Calculated properties

PbBi2S4 [R-3m] by r2SCAN+rVV10 -> magnetic moment 0.00 μB per atom
TmRhS3 [R-3] by r²SCAN (remark: 4f moments left out) -> magnetic moment 0.00 μB per atom
Mn2RhGe2 [P-6m2] by r²SCAN -> magnetic moment 0.00 μB per atom
ThOs2 [Fd-3m] by r²SCAN -> magnetic moment 0.00 μB per atom
LaOI (lanthanum oxyiodide) [P4/nmm] by r2SCAN+D4 -> magnetic moment 0.00 μB per atom
MgTa2O6 (magnesium tantalate) [P-31m] by r²SCAN -> magnetic moment 0.00 μB per atom
BiPO4 (bismuth phosphate) [I4_1/a] by r²SCAN -> magnetic moment 0.00 μB per atom
defect chalcopyrite CdAl2Te4 by r²SCAN -> magnetic moment 0.00 μB per atom
CaPtSi3 [I4mm] by r²SCAN -> magnetic moment 0.00 μB per atom
PbAs2O6 [P6_3/mcm] by r²SCAN -> magnetic moment 0.00 μB per atom
ErNiSi3 [Cmmm] by r²SCAN (remark: 4f moments left out) -> magnetic moment 0.00 μB per atom
WGa4 [Im-3m] by r²SCAN -> magnetic moment 0.00 μB per atom
Ca2PdF6 [Cmce] by r2SCAN+rVV10 -> magnetic moment 0.00 μB per atom
CsBa4Pt4Au [Cm] by GGA-PBE -> magnetic moment 0.00 μB per atom
Lu2Pt2Cu [P4/mbm] by r²SCAN -> magnetic moment 0.00 μB per atom
MgB2H2F6 [P-3] by r²SCAN -> magnetic moment 0.00 μB per atom
Ca2RuH6 [Fm-3m] by r²SCAN -> magnetic moment 0.00 μB per atom
YRhPb [P-62m] by GGA-PBE -> magnetic moment 0.00 μB per atom
Nd2PO2Cl [P2_1/m] by r²SCAN (remark: 4f moments left out) -> magnetic moment 0.00 μB per atom
α-bismuth triborate by r²SCAN -> magnetic moment 0.00 μB per atom
MgPdAs [F-43m] by r²SCAN -> magnetic moment 0.00 μB per atom
BaInSiH [P3m1] by r2SCAN+rVV10 -> magnetic moment 0.00 μB per atom
Ti3PtC2 [P6_3/mmc] by r²SCAN -> magnetic moment 0.00 μB per atom
VO(AsO4) [P4/n] by r2SCAN+rVV10 -> magnetic moment 0.00 μB per atom
LaI2 (lanthanum diiodide) [I4/mmm] by r2SCAN+rVV10 -> magnetic moment 0.00 μB per atom
PaN2 [Fm-3m] by r2SCAN+rVV10 (remark: the magnetic order is undecided) -> magnetic moment 0.20 μB per atom
ScZr [P4/mmm] by r²SCAN -> magnetic moment 0.00 μB per atom
W2Os2Pt [Cmcm] by GGA-PBEsol -> magnetic moment 0.00 μB per atom
AcPtSb [F-43m] by r²SCAN -> magnetic moment 0.00 μB per atom
Ti9Al5N5 [P3m1] by r2SCAN+rVV10 -> magnetic moment 0.00 μB per atom
Al5As4P [Cmc21] by r²SCAN -> magnetic moment 0.00 μB per atom
Au3In [Pmmn] by r2SCAN+rVV10 -> magnetic moment 0.00 μB per atom